Simulation summary

At the r2SCAN meta-GGA level, the V_W–Br complex in WC (space group P-6m2) (bromine with 6 C and 2 W in its coordination shell) shows a QTAIM atomic charge q(Br) of 0.14 e and a Br Bader volume of 14.1 Å³.

According to r2SCAN on r2SCAN+rVV10 geometries, a surface Br atom (bonded to Al of the adsorbate; 2.7 Å above the adsorbate-free surface's top heavy atom) beside reacted AlMe3 (split into C2H6AlBr (with Br from the slab, with no bond to the surface) and CH3 (on Si)) on Br/Si(100)-(2×1) (1 ML, one Br per dimer atom) (areal coverage of 0.85 per square nanometer) (remark: other products may be lower) has a Q<sub>Bader</sub> of Br (ground state) of -0.79 e and a net Bader charge of the core-ionized bromine atom, core-hole charge included of 0.02 e.

According to r2SCAN meta-GGA, the V_Ti–Br complex in Ti<sub>2</sub>N (space group P4<sub>2</sub>/mnm) (bromine with 4 N and 5 Ti in its coordination shell) has a QTAIM atomic charge q(Br) of -0.82 e and a Br Bader volume of 20.0 Å³.

At the r2SCAN meta-GGA level, Br<sub>i</sub> in Al<sub>3</sub>Sc (space group Pm-3m) (lowest-energy site, kick-out configuration: Br on Al site with the Al atom ejected, Br coordinated by 9 Al and 4 Sc, host Al off lattice sites) shows a QTAIM atomic charge q(Br) of -1.09 e and a Br Bader volume of 23.7 Å³.